With PET-OMAD-S (machine-learned potential), we obtain for Ca4Se3 (space group R-3m) a formation energy of -1.71 eV/atom. Calculations on La3CSb (space group P63/mmc) with PET-MAD-S 1.6 (machine-learned potential) yield a formation energy of -0.71 eV/atom. With rev-vdW-DF2, we obtain for IrPt2S6 (space group C2/m) a formation energy of -0.50 eV/atom. With HSE06, we obtain for ordered InP0.25As0.25Sb0.5 (space group P3m1) (remark: doubtful: it includes the strain energy of another functional's geometry) a formation energy of -0.23 eV/atom. Calculations on CaBe2N2 (space group I4/mcm) with HSE06 yield a formation energy of -1.15 eV/atom. Calculations on KYSiSe4 (space group P21) with HSE06 yield a formation energy of -1.40 eV/atom. Calculations on VIr2 (space group I41/amd) with r2SCAN yield a formation energy of -0.53 eV/atom. Calculations on K2ThAu2Te4 (space group C2/m) with r2SCAN yield a formation energy of -1.02 eV/atom. With r2SCAN, we obtain for MoGeSi (space group P4/mmm) a formation energy of -0.26 eV/atom. Calculations on Ta3Ag (space group Pm-3n) with r2SCAN yield a formation energy of 0.27 eV/atom. With PET-OMat-S (machine-learned potential), we obtain for Mg2LaY2 (space group Cmcm) a formation energy of -0.07 eV/atom. Calculations on AgCuGeSe3 (space group Cc) with PBEsol yield a formation energy of -0.18 eV/atom. Calculations on ordered In0.6Al0.2Ga0.2P0.2As0.8 (space group C2) with MACE-MPA-0 (machine-learned potential) yield a formation energy of -0.30 eV/atom. Calculations on Ga2Al6N7P (space group P3m1) with HSE06 yield a formation energy of -1.09 eV/atom. Calculations on Y2Ga2Se (space group R-3m) with LDA (remark: doubtful: it includes the strain energy of another functional's geometry) yield a formation energy of -1.26 eV/atom. Calculations on Ta2PtPd4 (space group C2/m) with LDA (remark: doubtful: it includes the strain energy of another functional's geometry) yield a formation energy of -0.53 eV/atom.